PBEsol predicts that CaPtZn2 (P4/mmm) has a bulk modulus of 83 GPa.
r2SCAN gives ordered ZrSiSe0.75S0.25 (I4mm) a volume of 18.6 Å³/atom.